First-principles data

At the B2GP-PLYP-D3(BJ)//ωB97X-D3(BJ) level, the gas-phase dissociative electron attachment e⁻ + PEt3 → PEt2 + C2H5⁻ (remark: not checked against measurements) shows a thermochemical threshold at 0 K of 3.26 eV. At the rev-vdW-DF2 level, the reaction Rh(acac)(cod)(g) + 11 O2(g) → Rh(s) + 11 CO2(g) + 2 CO(g) + 19/2 H2(g) (acac: acetylacetonate, cod: 1,5-cyclooctadiene) (remark: this method missed its lab check, putting depositions too far uphill) shows a ΔE_elec of reaction of -39.58 eV, a free energy of reaction, ΔG_r, at 200 °C and a partial pressure of 1 bar for each gas of -47.58 eV, a free energy of reaction, ΔG_r, at 300 °C and a partial pressure of 1 bar for each gas of -48.90 eV and a free energy of reaction, ΔG_r, at 400 °C and a partial pressure of 1 bar for each gas of -50.25 eV. According to r2SCAN + T-matrix and Boltzmann transport, Nb on C's site in 4H-SiC (P63mc) (4H polytype, quasi-cubic (k) C site, charge +2, 1 unpaired electron, Nb relaxed off the site, no free-carrier scattering, 1e20 defects/cm³, averaged over directions) (remark: this method missed its lab check on dopants that give free carriers; the defect's scattering is probably a little low; leaves out scattering by the defect's spin or reorientation) has a lattice thermal conductivity at 300 K with defect scattering from force-constant changes only of 210 W m-1 K-1. According to LDA, polar orthorhombic (space group No. 29) ZrO2 with Si on 3.12% of cation sites and uncompensated V_O on 1.56% of the O sublattice (zero stress, one Zr31SiO63 SQS supercell, coherent switching, oxygen moving across the cation planes, Pbcm pathway) (remark: not checked against measurements) has a ferroelectric switching energy barrier of 131.3 meV per formula unit, an energy of the polarization-reversed state with respect to the starting state, for a fixed dopant arrangement of 21.2 meV per formula unit and a c-axis spontaneous polarization, half the polarization change on switching of 69.9 μC/cm2. At the r2SCAN (VASP) level, P vacancy at an APB lying on the (110) plane in GaP (F-43m) (laterally displaced from the ideal structure, net charge +1 e (e > 0)) (remark: not checked against measurements; the reference site may not be converged) shows a segregation energy at the site closest to the fault plane (negative = bound) of -0.830 eV. At the PBE0-D3(BJ)/SMD//B3LYP-D4 level, aqueous Ge-Si scission with NH3 as the etching species (GeH2(SiH3)-SiH3 cluster for SiGe) (reactants plus 3 explicit H2O, etchant conc. 1 M, direct non-adduct route) (remark: this method missed its lab check; the change with temperature is unreliable; ωB97M-V's barriers for Ge and SiGe are far above those from measured etch rates) shows a log10(k_Eyring/s⁻¹) per bond at 80 °C with 1 mol/L etchant of -13.6. At the RPBE//r2SCAN+rVV10 level, the reaction N-H* + ZrCp(NMe2)3 → N-Zr(C5H5)(NMe2)2* + HNMe2 (first ligand exchange) on AlN(10-10), with one NH2 on each top Al and one H on each top N (0.93 nm² cell) (remark: not checked against measurements) shows an adsorption energy before reaction (negative if bound) of 0.56 eV, a reaction energy after desorption of the gaseous product, relative to the separated reactants of 0.80 eV, a ΔE_rxn from the separated reactants to the separated products, at the most favourable site found of 0.90 eV and a reaction energy ΔE, separated reactants → adsorbed products (before desorption) of 2.39 eV. At the rev-vdW-DF2 level, the reaction Ta(CH3)3Cl2* + SiH3* → Ta(CH3)3Cl* + SiH3Cl* on Si-terminated TaSi2(10-12) (remark: this method puts whole depositions too far uphill) shows a Δ_rE for separately adsorbed species of 0.38 eV. According to r2SCAN+rVV10, a freestanding (011)-oriented monoclinic Hf0.5Zr0.5O2 (P21/c) thin film with a thickness of 8 cation layers (cations ordered in alternating Hf and Zr planes, 4 H2O per surface, in-plane cell area 38 Å²) (remark: not checked against measurements; some molecules are loosely bound and turn easily; sensitive to the arrangement of H) has a mean d(M–O_3c) on the higher-E_vac face of 2.09 Å, an average Bader charge of O bonded to 3 cations at the surface with the higher vacuum level of -1.31 e, an average bond length d of OH with 1 cation neighbor on the higher-vacuum-level side of 2.11 Å, an average Bader charge q(OH) at sites with 1 nearest-neighbour cation on the face of higher vacuum level of -0.69 e, an average cation–OH bond length for OH coordinated to 2 cations on the higher-vacuum-level face of 2.12 Å and a ⟨q_Bader⟩ for OH coordinated by 2 cations on the higher-E_vac surface of -0.68 e. According to PBEsol + non-self-consistent spin-orbit coupling on rescaled r2SCAN geometries, an isolated 1.9 nm thick (110) slab of AlRu (Pm-3m) ([1-10] transport, 9 ML slab, 300 K) (remark: not checked against measurements; functionals differ widely on its moments) has a ballistic-limit G/W (chemical potential shift Δμ = -0.2 eV) of 22.5 G₀/nm, a ballistic-limit G/W (chemical potential shift Δμ = -0.1 eV) of 21.5 G₀/nm, a ballistic-limit G/W (chemical potential shift Δμ = +0.1 eV) of 19.2 G₀/nm and a ballistic-limit G/W (chemical potential shift Δμ = +0.2 eV) of 16.7 G₀/nm. According to LAK on r2SCAN geometries, P63mc GaN containing 1.2×10²¹ cm⁻³ of Se_N substitutional defects (2.78% of N sites) (neutral dopants in a periodic supercell, undoped r2SCAN lattice parameters, without SOC) (remark: not checked against measurements) has an electron–dopant scattering potential (rms matrix element × cell volume) for states 0.61 Å⁻¹ apart and 1.21 eV from the band edge of 57 eV Å³. At the ωB97X-D3(BJ) level, the reactant complex of the gas-phase reaction Ru(tmm)(CO)2 + SiH3NHSiH3 → RuH(N(SiH3)2)(tmm)(CO)2 (singlet; second reactant: a molecular model of an imide bridge; surface modeled: silicon nitride; tmm: trimethylenemethane) shows a d(H–N) for the bond broken by the reaction of 1.01 Å, a Mayer bond order (MBO) of the H–N bond cleaved during the reaction of 0.90, a d(Ru–H) for the bond formed by the reaction of 4.25 Å, a Ru-H Mayer bond order (bond formed by the reaction) of 0.00, a d(Ru–N) for the bond formed by the reaction of 3.45 Å and a Ru-N Mayer bond order (bond formed by the reaction) of 0.00.